Calculated properties

alpha-aluminum(III) oxide, C–O complex (C_Al–O_i), charge +2, spin 1/2, about C1 symmetry, nucleus: O with 3 Al at 1.86 to 1.93 Å and 1 O at 2.08 Å, with the most spin
functional: r2SCAN on HSE06 geometries
remark: in a test radical the isotropic part was over 25% off the all-electron value
¹⁷O Fermi contact term: -106 MHz
A_dip(¹⁷O) (A∥ = A_iso + 2A_dip): -115 MHz

FeCl2(s) [C2/m], etch reaction FeCl2(s) + CO(g) → FeCl2(CO)(g)
functional: rev-vdW-DF2//r2SCAN+rVV10
remark: only r2SCAN+rVV10 has a lab check's verdict
overall ΔE per removed atom: 0.92 eV